Computed values

CrP2O7 (P-1)
functional: r2SCAN+U
magnetization M: 0.20 μ_B/atom

LiNbO3-type ZnSnO3 (R3c)
functional: r2SCANh
remark: without LO-TO splitting
ω_max(Γ): 721 1/cm